Simulation summary

We ran SCAN on Sc₂Cu₂S₂TeSe (space group Cm, monoclinic) (remark: doubtful: it includes the strain energy of another functional's geometry) and found that its mixing enthalpy with respect to C2/m ScCuSSe and C2/m ScCuSTe is 12.37 meV atom⁻¹.